First-principles data

Calculations on trigonal Ga2Al6N7P (P3m1) with SG4 yield a density of states within about 0.4 eV of the Fermi energy of 0.068 states/eV per atom. Calculations on a neutral Zn vacancy (VZn) (site 3 of 3) in tetragonal CaZn11 (I4_1/amd) (24 atoms per supercell) with DFT (LDA) yield a density of states within about 0.4 eV of the Fermi energy of 0.237 states/eV per atom. Calculations on Ru2B3 (P63/mmc) with r2SCAN+rVV10 yield a density of states within about 0.4 eV of the Fermi energy of 0.188 states/eV per atom. Calculations on tetragonal Fe3PtNi4 (I4/mmm) with r2SCAN-L yield a density of states within about 0.4 eV of the Fermi energy of 0.744 states/eV per atom, a spin polarization around the Fermi energy of -59.66 % and a highest spin magnetic moment among all atomic sites of 2.876 Bohr magnetons. Calculations on La2Ni2GeAs (P-6m2) with AM05 yield a density of states within about 0.4 eV of the Fermi energy of 0.756 states/eV per atom. With hybrid DFT (HSE06), we obtain for a neutral Zr interstitial in Al4HfZr2C6 (R-3m) (52-atom cell) a density of states within about 0.4 eV of the Fermi energy of 0.054 states/eV per atom. With DFT (r2SCAN), we obtain for Be on the Pd site (Be_{Pd}) in L12 VPd3 (1 in every 24 substituted) (remark: doubtful) a density of states within about 0.4 eV of the Fermi energy of 0.758 states/eV per atom, a spin polarization around the Fermi energy of 62.01 % and a cell spin magnetic moment of 13.47 Bohr magnetons. With hybrid DFT (HSE06), we obtain for trigonal Nb2Mo2Co3 (P3m1) (remark: doubtful) a density of states within about 0.4 eV of the Fermi energy of 0.600 states/eV per atom and an E_mix (ref. Mo4Co3 and Nb4Co3, both P6/mmm) of -18.43 meV atom⁻¹. Calculations on P substituting for Si (next to 3 C) in Ge2SiC (Pm) (1 in 6) with SG4 yield a density of states within about 0.4 eV of the Fermi energy of 0.118 states/eV per atom. With hybrid DFT (HSE06), we obtain for neutral O at an interstitial site (O_{i}) in bcc Cr (32 atoms per supercell) a density of states within about 0.4 eV of the Fermi energy of 0.449 states/eV per atom. Calculations on Ga substituting for Al in ScAl2Si (P4/mmm) (1 in 16) with DFT (LDA) yield a density of states within about 0.4 eV of the Fermi energy of 0.398 states/eV per atom. With DFT (r2SCAN), we obtain for monoclinic CaLa2Ni4Ga2 (C2/m) a density of states within about 0.4 eV of the Fermi energy of 0.624 states/eV per atom. Calculations on Cd on the Al site (CdAl) (next to 9 Al, 2 Mo and 3 Ru) in orthorhombic MoRuAl4 (Cmmm) (1 in every 24 substituted) with DFT (r2SCAN) yield a density of states within about 0.4 eV of the Fermi energy of 0.765 states/eV per atom. With DFT (r2SCAN), we obtain for Cr on the Mn site (CrMn) in cubic TaMn4Rh (F-43m) (1 in every 16 substituted) (remark: doubtful: the average over energy may be far from the value at the Fermi level itself, and can even change the other way) a density of states within about 0.4 eV of the Fermi energy of 1.081 states/eV per atom. With DFT (PBEsol), we obtain for cubic Pr3Tl (Pm-3m) a density of states within about 0.4 eV of the Fermi energy of 5.435 states/eV per atom, a spin polarization around the Fermi energy of 80.22 % and a highest spin magnetic moment among all atomic sites of 2.362 Bohr magnetons. Calculations on Zr6B2CS3 (P-1) with HSEsol yield a density of states within about 0.4 eV of the Fermi energy of 0.266 states/eV per atom. With GFN1-xTB (tight binding), we obtain for Sn on the C site (SnC) (site 1 of 3) in monoclinic Ge7Si4C3 (Cm) (1 in every 9 substituted) a density of states within about 0.4 eV of the Fermi energy of 0.120 states/eV per atom. Calculations on VPd4Cu3 (Pmma) with GAM yield a density of states within about 0.4 eV of the Fermi energy of 0.870 states/eV per atom. With OFR2, we obtain for Hf on the Zr site (HfZr) (14-fold site) in orthorhombic Zr3AlN (Cmcm) (with 5.56% hafnium) a density of states within about 0.4 eV of the Fermi energy of 0.587 states/eV per atom. Calculations on a neutral Fe-on-Mn antisite in Ti2MnFe (Fm-3m) (32-atom cell) with DFT (PBEsol) yield a density of states within about 0.4 eV of the Fermi energy of 0.778 states/eV per atom, a spin polarization around the Fermi energy of -19.59 %, a cell spin magnetic moment of 2.619 Bohr magnetons and a highest spin magnetic moment among all atomic sites of 0.348 Bohr magnetons. Calculations on Cl on the B site (ClB) (next to 2 B) in orthorhombic Mo3NiB3 (Cmcm) (1 in every 18 substituted) with hybrid DFT (HSE06) yield a density of states within about 0.4 eV of the Fermi energy of 0.322 states/eV per atom. With DFT (r2SCAN), we obtain for N substituting for C (next to 2 Cr, 3 Ta and 1 Ti) in Ti2CrTa3C6 (P-1) (1 in 12) a density of states within about 0.4 eV of the Fermi energy of 0.276 states/eV per atom, a spin polarization around the Fermi energy of -0.30 %, a cell spin magnetic moment of 4.409 Bohr magnetons and a highest spin magnetic moment among all atomic sites of 2.367 Bohr magnetons. Calculations on rhombohedral Ta4Ti3C7 (R3m) with DFT (r2SCAN) yield a density of states within about 0.4 eV of the Fermi energy of 0.276 states/eV per atom. Calculations on As on the S site (AsS) in cubic Cu3SbS4 (P-43m) (with 12.5% arsenic) with DFT (LDA) yield a density of states within about 0.4 eV of the Fermi energy of 0.428 states/eV per atom. With DFT (PBEsol), we obtain for neutral C on the Si site (CSi) in Ti2CSi MAX phase (32 atoms per supercell) a density of states within about 0.4 eV of the Fermi energy of 0.402 states/eV per atom. Calculations on tetragonal RhCu (I4_1/amd) with DFT (PBEsol) yield a density of states within about 0.4 eV of the Fermi energy of 1.188 states/eV per atom. Calculations on neutral Sb on the P site (SbP) in trigonal InAlPSb (P3m1) (36 atoms per supercell) with LAK yield a density of states within about 0.4 eV of the Fermi energy of 0.043 states/eV per atom. With DFT (PBEsol), we obtain for S on the Te site (STe) in orthorhombic MgPd7Te2 (Fmmm) (1 in every 6 substituted) a density of states within about 0.4 eV of the Fermi energy of 0.482 states/eV per atom. Calculations on monoclinic In4Sn (C2/m) with vdW-DF3-opt1 yield a density of states within about 0.4 eV of the Fermi energy of 0.474 states/eV per atom. Calculations on neutral Cu on the Al site (CuAl) (next to 6 Al, 4 Cu and 2 Pt) in tetragonal Pt3Cu2Al3 (P4mm) (32 atoms per supercell) with hybrid DFT (HSE06) yield a density of states within about 0.4 eV of the Fermi energy of 0.264 states/eV per atom. With hybrid DFT (HSE06), we obtain for a neutral La vacancy (VLa) in tetragonal LaY2AlC (P4/mmm) (40 atoms per supercell) a density of states within about 0.4 eV of the Fermi energy of 0.511 states/eV per atom. Calculations on cubic V4SbSe8 (F-43m) with hybrid DFT (HSE06) yield a density of states within about 0.4 eV of the Fermi energy of 0.138 states/eV per atom, a spin polarization around the Fermi energy of 39.20 % and a highest spin magnetic moment among all atomic sites of 2.001 Bohr magnetons.